First-principles data

orthorhombic barium disilicide | the Wannier-Mott model (on r2SCAN's masses and permittivity) | exciton binding energy Eb (Wannier–Mott model) 0.046 eV | a_exc (Wannier-Mott) 15.3 Å
FeB2 (Pnma) | the Wannier-Mott model (on r2SCAN's masses and permittivity) | exciton binding energy Eb (Wannier–Mott model) 0.006 eV | a_exc (Wannier-Mott) 39.6 Å
GaSiO3 (P-31m) | the Wannier-Mott model (on r2SCAN's masses and permittivity) | exciton binding energy Eb (Wannier–Mott model) 0.310 eV | a_exc (Wannier-Mott) 7.0 Å
Ca4SiP4 (P-43n) | the Wannier-Mott model (on r2SCAN's masses and permittivity) | exciton binding energy Eb (Wannier–Mott model) 0.065 eV | a_exc (Wannier-Mott) 14.1 Å
Ba3Ga3N5 (C2/c) | the Wannier-Mott model (on r2SCAN's masses and permittivity) | exciton binding energy Eb (Wannier–Mott model) 0.102 eV | a_exc (Wannier-Mott) 11.7 Å
Hf3SnO8 (P1) | the Wannier-Mott model (on r2SCAN's masses and permittivity) | exciton binding energy Eb (Wannier–Mott model) 0.570 eV | a_exc (Wannier-Mott) 2.8 Å